First-principles data

Crystal, Space group, Case, Theory, Remark, Result
CoSi2, Fm-3m, "cleavage through a sheet of interstitial C in the (111) plane, fluorite-type structure, 2.05 C per nm² or 1 per 4 primitive cells of the plane, neutral cell, cut between atomic planes 1.53 Å apart, with Si outermost on both sides", r2SCAN meta-GGA, not checked against measurements, "change in rigid work of separation per C atom relative to the pure crystal -0.44 eV; maximum traction under rigid separation 29.5 GPa; peak traction change Δσ_max/σ_max,0 relative to the pure crystal -4.1 %"
O diffusion along the bcc-W Σ13 (431)[-111] symmetrical tilt grain boundary, -, -, GGA-PBEsol, the same calculation in r2SCAN missed its lab check, "total activation energy for diffusion along [-111] 0.83 eV; total activation energy for diffusion along [2-57] 1.74 eV; change in diffusion activation energy from bulk to boundary (direction of lowest activation energy) 0.63 eV; minimum Q_gb plus segregation energy, relative to lattice diffusion -2.28 eV"
one added water molecule (whole or as two hydroxyls) in amorphous Ga2O3, -, mean over sites beside voids, HSE06 (relaxed in HSE06), "a learned potential made the glass; not checked against measurements, and a related check on crystals missed", E(2 OH) − E(intact molecule) -0.42 eV
"NH2/H-terminated AlN(10-10) (one NH2 on each surface Al, one H on each surface N)", -, "band of the antisymmetric N-H stretch of weakly hydrogen-bonded NH2 bonded to Al (2 modes per cell) at the reacting site before the step N-H* + N-Hf(NH2)3* → (N)2Hf(NH2)2* + NH3 (earlier: HfCl4 binds at N-H and loses Cl as HCl, then NH3 replaces the grafted group's Cl with NH2, releasing HCl (three times)), supercell cross-section 0.9 nm²", r²SCAN+rVV10, -, intensity-weighted band center in the harmonic approximation 3566 cm^-1; harmonic frequency of the deuterated isotopologue (D replacing H) 2622 cm^-1
Ti5Si3, P63/mcm, C trapped at a vacancy of Si, r2SCAN meta-GGA, not checked against measurements, common logarithm of the vacancy content per matrix atom that puts half of the C in C–vacancy complexes at 100 °C -5.0; common logarithm of the vacancy content per matrix atom that puts half of the C in C–vacancy complexes at 400 °C -3.3; common logarithm of the vacancy content per matrix atom that puts half of the C in C–vacancy complexes at 800 °C -2.5
gas-phase dissociative ionization e⁻ + BCl2(OPh) → BCl2 + OPh⁺ + 2 e⁻, -, -, CCSD(T)//ωB97X-D3(BJ), not checked against measurements, 0 K thermochemical threshold energy 13.53 eV
amorphous oxide of In and Zn in the atomic ratio 1:3, -, "O atom (bonded to 2 In and 2 Zn; 2.79 Å from the defect) at interstitial H (charge -1; as a hydroxyl; nearest metals Zn at 2.4 Å, Zn at 2.7 Å, Zn at 2.7 Å, In at 2.8 Å and In at 2.9 Å)", LAK on r²SCAN geometries, "such values missed their lab check; a learned potential made the glass; it may ionize in a larger cell; metals trap two of the electrons, and in HSE06 such forms are almost never as stable as charge +1; includes a lasting rearrangement of the glass; the sign means little, as η is near 1", electric quadrupole coupling constant C_Q of the O-17 nucleus 2.02 MHz
amorphous oxide of In and Zn in the atomic ratio 1:5, -, "O atom (bonded to 1 In and 3 Zn; 2.77 Å from the defect) at interstitial H (charge -1; as H on metal; nearest metals Zn at 1.6 Å, Zn at 1.7 Å, Zn at 2.4 Å, Zn at 2.5 Å and In at 3.1 Å)", r2SCAN meta-GGA, such values missed their lab check; a learned potential made the glass; usually not the lowest form at this charge, electric quadrupole coupling constant C_Q of the O-17 nucleus 3.37 MHz; quadrupolar asymmetry 0.33